Simulation summary

1. SiO₂/Al₀.₂₅Ga₀.₇₅N structure with polar interfaces, Al atom (bonded to 1 O at 1.81 Å and 3 N at 1.90 to 1.93 Å; bonded to the added O; 1.3 Å into the Al0.25Ga0.75N from the interface at the N face (000-1) of Al0.25Ga0.75N) at an N dangling bond (backed by two Al and one Ga) with O in place of the N (charge 0; 1.0 Å into the Al0.25Ga0.75N from the interface at the N face (000-1) of Al0.25Ga0.75N) in a stack: PBEsol ΔSCF on HSE06 geometries (remark: atoms' shifts narrowly missed their lab check; one small model of the interface; the frozen core made Al's shifts 12% off in test molecules) Al 2p chemical shift relative to the same atom in the absence of the defect 0.30 eV, initial-state component of the Al 2p CLS vs. the same atom in the defect-free cell 0.24 eV, core-hole screening contribution to the Al 2p shift with respect to the same atom in the absence of the defect 0.06 eV
2. Si(001)–Al₂O₃ interface, Al atom (bonded to 4 O at 1.73 to 1.86 Å; 4.3 Å from the defect's centre; 3.2 Å into the amorphous Al2O3 from the interface) at a Si dangling bond (backed by two Si and one O) (charge -1; 0.6 Å into the Si from the interface) in a stack: PBEsol ΔSCF on HSE06 geometries (remark: atoms' shifts narrowly missed their lab check; one small model of the interface; the frozen core made Al's shifts 12% off in test molecules) Al 2p chemical shift relative to the same atom in the absence of the defect -0.11 eV, initial-state component of the Al 2p CLS vs. the same atom in the defect-free cell -0.04 eV, core-hole screening contribution to the Al 2p shift with respect to the same atom in the absence of the defect -0.07 eV
3. aluminum nitride AlN, pair made of substitutional oxygen on the nitrogen site and substitutional zinc on the aluminum site, charge 0, atom: Al with 1 O at 1.87 Å and 3 N at 1.87 to 1.88 Å, 1.9 Å from the defect: PBEsol ΔSCF on r²SCAN geometries (remark: such values missed their lab check, which had only other elements) Al 2p core-level shift relative to the perfect crystal 0.57 eV
4. monoclinic HfO₂, pair made of substitutional aluminum on the hafnium site and substitutional strontium on the hafnium site, charge -3, atom: Al with 6 O at 1.80 to 2.22 Å, part of the defect: r²SCAN ΔSCF (remark: such values missed their lab check, which had only other elements) Al 2p core-level binding energy shift relative to substitutional Al on the Hf site in charge state -1 -0.74 eV, initial-state term of ΔE_B(Al 2p) (reference: Al on the Hf site, defect charge -1) -0.77 eV, final-state component of the Al 2p CLS (vs. Al_Hf with q = -1) 0.03 eV
5. amorphous Al2O3 on amorphous In3GaZn2O8, Al atom (bonded to 4 O at 1.73 to 1.85 Å; 2.1 Å from the defect's centre; 5.1 Å into the amorphous Al2O3 from the interface) at an O vacancy (charge +2; 5.2 Å into the amorphous Al2O3 from the interface) in a stack: PBEsol ΔSCF on HSE06 geometries (remark: atoms' shifts narrowly missed their lab check; one small model of the interface; includes a wider rearrangement of the stack; the frozen core made Al's shifts 12% off in test molecules; not converged with the cell's size) ΔE_B(Al 2p) referenced to the average line position inside the a-Al₂O₃ layer without the defect 0.60 eV, initial-state part of ΔE_B(Al 2p) w.r.t. the mean E_B of interior sites in amorphous Al₂O₃ with the defect absent 0.50 eV
6. amorphous HfO₂ film with Ti₃AlC(001) top and bottom electrodes, Al atom (bonded to 1 O at 1.82 Å and 8 Ti at 2.70 to 3.16 Å; bonded to the added O; in the electrode's outer plane) at interstitial O (1.8 Å into the amorphous HfO2 from the electrode's outer plane) in a stack: r²SCAN ΔSCF (remark: atoms' shifts narrowly missed their lab check; one small model of the interface; the stack's own moments are left out; the frozen core made Al's shifts 12% off in test molecules) E_B(Al 2p) − mean E_B(Al 2p, defect-free electrode interior) 0.51 eV
7. rhombohedral LaAlO₃ (R3̄c, no. 167), pair made of an interstitial hydrogen atom and an interstitial hydrogen atom, charge +2, atom: Al with 6 O at 1.82 to 2.03 Å, 2.0 Å from the defect: r²SCAN ΔSCF (remark: such values missed their lab check, which had only other elements) Al 2p core-level shift relative to the perfect crystal 0.49 eV, initial-state contribution to the Al 2p core-level shift relative to the perfect crystal 0.48 eV, final-state contribution to the Al 2p core-level shift relative to the perfect crystal 0.01 eV
8. pair of Mo(110) electrodes separated by amorphous Al₂O₃, Al atom (bonded to 5 O at 1.80 to 1.99 Å; 5.0 Å into the amorphous Al2O3 from the electrode's outer plane) in a stack: LAK ΔSCF on r²SCAN geometries (remark: atoms' shifts narrowly missed their lab check; one small model of the interface; the stack has a lower, rebuilt form; the shift's zero is unsure by a few tenths of an eV; the frozen core made Al's shifts 12% off in test molecules) ΔE_B(Al 2p) relative to the a-Al₂O₃ average taken 3–5.5 Å from the metal electrode 0.24 eV
9. aluminum arsenide AlAs, pair made of substitutional carbon on the arsenic site and substitutional tellurium on the arsenic site, charge 0, atom: Al with 1 C at 1.99 Å, 2 As at 2.50 Å and 1 Te at 2.77 Å, 2.0 Å from the defect: r²SCAN ΔSCF (remark: such values missed their lab check, which had only other elements; one k-point can split like atoms by about 0.3 eV) Al 2p core-level shift relative to the perfect crystal 0.27 eV, initial-state contribution to the Al 2p core-level shift relative to the perfect crystal 0.15 eV, final-state contribution to the Al 2p core-level shift relative to the perfect crystal 0.12 eV
10. amorphous HfO2 on amorphous Al2O3, Al atom (bonded to 5 O at 1.80 to 2.00 Å; 2.6 Å from the defect's centre; 3.3 Å into the amorphous Al2O3 from the interface) at an O vacancy (charge +2; 3.1 Å into the amorphous Al2O3 from the interface) in a stack: PBEsol ΔSCF on HSE06 geometries (remark: atoms' shifts narrowly missed their lab check; one small model of the interface; atoms move off their sites; the defect has rebonded away from its first site; the frozen core made Al's shifts 12% off in test molecules) ΔE_B(Al 2p) referenced to the average line position inside the a-Al₂O₃ layer without the defect 1.08 eV, initial-state part of ΔE_B(Al 2p) w.r.t. the mean E_B of interior sites in amorphous Al₂O₃ with the defect absent 1.15 eV, screening contribution to the Al 2p binding-energy shift with respect to the average inside the a-Al₂O₃ without the defect -0.07 eV
11. a-Al₂O₃ on bixbyite-type In₂O₃(001), Al atom (bonded to 4 O at 1.75 to 1.84 Å; 1.9 Å from the defect's centre; 0.9 Å into the amorphous Al2O3 from the interface) at an O vacancy (charge 0; 0.1 Å into the amorphous Al2O3 from the interface) in a stack: r²SCAN ΔSCF on HSE06 geometries (remark: atoms' shifts narrowly missed their lab check; one small model of the interface; includes a wider rearrangement of the stack; the frozen core made Al's shifts 12% off in test molecules) ΔE_B(Al 2p) referenced to the average line position inside the a-Al₂O₃ layer without the defect -0.20 eV
12. Al2O3 on cation-terminated In0.5Ga0.5As(001), Al atom (bonded to 4 O at 1.75 to 1.80 Å; 2.0 Å from the defect's centre; 3.4 Å into the amorphous Al2O3 from the interface) at an O vacancy (charge +2; 1.7 Å into the amorphous Al2O3 from the interface) in a stack: r²SCAN ΔSCF on HSE06 geometries (remark: atoms' shifts narrowly missed their lab check; one small model of the interface; the alloy is an ordered stand-in; the frozen core made Al's shifts 12% off in test molecules) Al 2p chemical shift relative to the same atom in the absence of the defect 1.47 eV